First-principles data

tin(IV) selenide, ultrathin sheet, two layers, parallel, Se over a deeper Se
functional: HSE06@PBE
EA: 5.12 eV

orthorhombic Ti₂Zr₂SiGe [Amm2], 1 + 1 superlattice
functional: PET-OMAD-S (machine-learned potential)
average volume per atom: 17.6 A^3/atom

gallium(III) arsenide
functional: DFT (r2SCAN)
calculated density: 5.280 g cm⁻³
⟨dNN⟩: 2.454 angstrom
unit-cell parameter a: 5.667 angstrom
mean As–neighbor distance (4 nearest neighbors): 2.454 angstrom
measured: density 5.3 g/cm³ (zincblende, 300 K), a = 5.65 Å (unstrained)

CoNiGeSi [Pmn21], 2 + 2 superlattice
functional: PET-OMat-S (machine-learned potential)
incompressibility: 159 GPa